Compound & Symmetry & Functional & Result \\
\hline
CaCm(PO$_{4}$)$_{2}$ & P-1 & DFT (r2SCAN) & net moment 6 μB per formula unit; magnetisation 0.49 T; spin polarisation at Fermi level 100 % \\
MnAl$_{5}$ & Pmma & DFT (r2SCAN) & electrons per atom (filled shells, Mn 3d) 6.0; band centre from the Fermi level (filled shells, Mn 3d) -2.38 eV; electrons per atom (filled shells, Al 3p) 2.1; band centre from the Fermi level (filled shells, Al 3p) -4.36 eV \\